Calculated properties

crystal, space group, functional, theoretical band gap [eV]
ZrCs3OF5, "I4mm, no. 107", DFT-r2SCAN, 5.02
BaNa2SiO4, "I-42m, no. 121", DFT-HSE06, 5.74
BiCsGeTe3, "P21/m, no. 11", r²SCAN+rVV10, 0.88
Au2Co3La8, "C2/m, no. 12", DFT-r2SCAN, 0.00
Pu2Pb2O7, "Cm, no. 8", r²SCAN+U, 0.36
MnCr3Ta2, "R-3m, no. 166", DFT-r2SCAN, 0.00
Sn3As2Se6, "P-3, no. 147", DFT-HSE06, 0.23
RhPoCl, "C2/m, no. 12", DFT-HSE06, 1.49
Ni3Ta2Se8, "Pbam, no. 55", DFT-HSE06, 0.85
C18H14Te, "C2/c, no. 15", DFT-HSE06, 3.26
Fe9NbTa2, "R-3m, no. 166", DFT-r2SCAN, 0.00
CaAgBiSe3, P21/m, DFT-HSE06, 1.69
MgBiNaBr6, "P-31c, no. 163", DFT-HSE06, 4.22
Ba4AgSb3O12, Im-3m, DFT-HSE06, 1.25
BaAg8S5, P21/m, DFT-HSE06, 1.32
FrGa(SeO4)2, C2/m, DFT-r2SCAN, 3.74